Calculated properties

With PBEsol on HSE06 geometries, we obtain for the vacancy-Be pair (VN–BeB) in hexagonal boron nitride (at the measured lattice, charge +1, spin 1/2, about Cs symmetry, nucleus: B with 3 N at 1.40 to 1.48 Å, 2.57 Å from the atom with the most spin, mean of 2 alike) (remark: this charge is never the stable one) an a_iso(¹¹B) of 8.10 MHz, a b(¹¹B) (A∥ = a + 2b) of 0.99 MHz, a ¹¹B nuclear quadrupole coupling eQV_zz/h of 3.36 MHz and an integrated spin magnetization in the atom's Voronoi volume of 0.004 electrons.